Calculated properties

| crystal | symmetry | system | functional | remark | result | experiment |
|---|---|---|---|---|---|---|
| tetradymite-type Sb₂SeTe₂ | - | -1% equibiaxial strain in (0001) | PBE+D3(BJ) | - | energy relative to the unstrained cell 1.510 meV/atom; mean in-plane stress, positive in tension -0.812 GPa | - |
| Cs2Zn3ZrF12 | R-3m | +3.6% biaxial strain in the (0001) plane | DFT (LDA) | - | volume 16.3 Å³/atom | - |
| V₄CN₃ | Cmmm, orthorhombic | - | BLYP | - | density of states within about 0.2 eV of the Fermi level 0.753 states/eV per atom | - |
| Hg₂SnS₃ | P-3m1, trigonal | - | DFT-r2SCAN | - | formation energy -0.23 eV/atom | - |
| AgMnAs | P4/nmm, tetragonal | - | r2SCAN+rVV10 | - | largest spin moment on one atom 4.080 μB | - |
| ordered TiSi₀.₅Ge₀.₅ | P2/m, monoclinic | +1.5% equibiaxial strain in (001) | DFT-PBEsol | - | lattice constant a 2.866 Å; lattice constant b 3.828 Å; lattice constant c 5.595 Å; density 5.399 g/cm³; mean distance to the nearest neighbour 2.620 Å; shortest distance from Si to its first shell of neighbours 2.601 Å | - |
| BiCoS3 | P4mm | +1% uniaxial strain along [001] | DFT-r2SCAN | - | theoretical band gap 0.00 eV | - |
| Cr₃Se₄ | - | 2D form, uniaxial strain of +2% parallel to the shortest primitive vector, no Poisson relaxation | DFT-PBEsol | - | work function 5.17 eV | - |
| NaCl-type sodium iodide | - | -0.5% equibiaxial strain in (111) | AM05 | - | mean electron effective mass 0.27 m_e | - |
| GaAlAsSb | R3m, rhombohedral | in the GaAlPSb lattice | DFT-r2SCAN | without LO-TO splitting | highest zone-center phonon frequency 351 cm-1 | - |
| dizinc stannate | Pbam, orthorhombic | - | DFT-r2SCAN | - | lattice constant a 5.198 Å; lattice constant b 9.592 Å; lattice constant c 3.259 Å; density 6.407 g/cm³; mean distance to the nearest neighbour 1.957 Å; shortest distance from O to its first shell of neighbours 1.933 Å | Zn2SnO4 (spinel, Fd-3m): density 6.393 g/cm³ (X-ray density) |
| tungsten(IV) sulfide | - | 2D form, +4% equibiaxial in-plane strain | GFN1-xTB (tight binding) | - | energy relative to the unstrained cell 38.49 meV/atom; mean in-plane stress, positive in tension 4.812 N/m | - |
| ordered W₀.₂₅Mo₀.₇₅Se₂ | P-6m2, hexagonal | (0001) plane strained biaxially by +1.5%, remaining dimensions unchanged | rev-vdW-DF2 | - | theoretical smallest direct gap 1.169 eV | - |
| Sn₂PtS₂Se₄ | - | 2D form | HSE06@PBE | - | theoretical band gap 1.73 eV | - |
| TaMoS₄ | P-6m2, hexagonal | +2.4% equibiaxial strain in (0001) | RPBE | - | density of states within about 0.2 eV of the Fermi level 0.397 states/eV per atom | - |
| Sr₂HfTiO₆ | P4/mcc, tetragonal | - | DFT-PBEsol | - | mean electron effective mass 0.81 m_e | - |
| Sc₃Co₂Si₃ | Cmcm, orthorhombic | pressure: 2.5 GPa | DFT-PBEsol | - | density of states within about 0.4 eV of the Fermi level 0.668 states/eV per atom | - |
| ordered Mg₀.₅Zn₀.₅O | R-3m, rhombohedral | -1% equibiaxial strain in (0001) | MACE-MPA-0 (machine-learned potential) | - | volume 9.8 Å³/atom | - |
| GeSc₂Te₄ | - | 2D form, uniaxial ε = +0.8% along the shortest lattice translation | DFT-PBE | - | theoretical smallest direct gap 1.123 eV | - |
| hexagonal YAlO3 | P63/mmc | - | HSE06@PBE | - | theoretical band gap 5.42 eV | - |
| TaVC₂ | P-6m2, hexagonal | +2% [0001] uniaxial strain | optB88-vdW | - | density of states within about 0.2 eV of the Fermi level 0.508 states/eV per atom | - |
| ordered MoS₁.₅Te₀.₅ | Ima2, orthorhombic | - | DFT-PBE | - | volume 20.2 Å³/atom | - |
| Hf₂VN₃ | Immm, orthorhombic | ferromagnetic | DFT-PBE | - | theoretical band gap 0.00 eV | - |
| Si2GeO6 | C222 | +1% biaxial strain in the (001) plane | PET-OMAD-S (machine-learned potential) | - | energy relative to the unstrained cell 1.041 meV/atom; mean in-plane stress, positive in tension 1.134 GPa | - |
| chromium ditelluride | Pa-3, cubic | non-spin-polarized | DFT-PBEsol | - | theoretical band gap 0.00 eV | - |
| Mg₂TlGa | F-43m, cubic | - | DFT-PBE | - | density of states within about 0.2 eV of the Fermi level 0.396 states/eV per atom | - |
| CuAu-ordered Ga₀.₅In₀.₅Sb | - | pressure: 4 GPa | BLYP | - | theoretical band gap 0.00 eV | Ga0.5In0.5Sb (alloy, F-43m) at ambient pressure: band gap 0.34 eV |
| hafnium germanate | Cmmm, orthorhombic | - | DFT-PBE | - | hole mass (harmonic mean over directions) 1.742 m_e; shear modulus (Hill average) 110.2 GPa; Young's modulus (Hill average) 281.0 GPa; Poisson's ratio (Hill average) 0.274; longitudinal speed of sound in a polycrystal 6.767 km/s | - |
| LaYSc₂O₆ | P4/mmm, tetragonal | - | DFT-HSE06 | - | theoretical smallest direct gap 4.050 eV | - |
| Fe₂CoNi | Pmmm, orthorhombic | uniaxially strained by +1% along [010], zero transverse strain | DFT (LDA) | - | density of states within about 0.2 eV of the Fermi level 1.654 states/eV per atom; mean Fermi velocity 1.976 10⁵ m/s; spin polarisation near the Fermi level 35.96 %; largest spin moment on one atom 1.750 μB | - |
| 10H-ZnS | P63mc | - | PBEsol+D3(BJ) | - | theoretical band gap 2.02 eV | ZnS (zinc blende, F-43m): band gap 3.7 eV |
| CoPd3Fe2 | Amm2 | - | DFT-PBEsol | - | net magnetic moment 1.42 μB/atom | - |